DFT results

The etch step (*O)2SiF2 + H2(g) → (*O)SiHF2 + *OH (H2 breaking the Si-O back bond) on α-quartz SiO₂(0001) surface with 9.7 geminal OH groups per nm² (1.44 nm² cell) was studied in r²SCAN+rVV10 (remark: charges from the smooth valence density), where its Σq_Bader (gas-derived atoms, TS) equals -0.04 e and its total Bader charge of the gas-derived atoms in the adsorbed product state equals 0.04 e.